Calculated properties

formula & space group & system & functional & remark & isotropic ¹¹⁹Sn hyperfine coupling a [MHz] & axial ¹¹⁹Sn hyperfine coupling b (A∥ = a + 2b) [MHz] \\
\hline
rutile SnO2 & P4_2/mnm, tetragonal & Ga atom occupying a Sn lattice site neighboring a Ga atom occupying a Sn lattice site (Ga_Sn–Ga_Sn), charge -1, spin 1/2, about Cs symmetry, nucleus: Sn with 6 O at 2.06 to 2.08 Å, 4.68 Å from the atom with the most spin & hybrid DFT (HSE06) & the isotropic part lacks core polarization & 18.4 & 0.51 \\